Computed values

## Bi₄Au₄O₄Se₃S in Imm2, #44
PBEsol results
energy of mixing ΔE_mix (reference states: AuBiOS and AuBiOSe, both in space group Cmme): 1.992 meV/atom